Simulation summary

According to HSE, Ce on Mo's site in 2H-MoSe2 (P63/mmc) has a d_min(Ce–Se), q = 0 of 2.71 Å, an off-centre displacement of the Ce atom at charge 0 of 0.02 Å, a d_min(Ce–Se), q = -1 of 2.71 Å and an off-centre displacement of the Ce atom at charge -1 of 0.03 Å.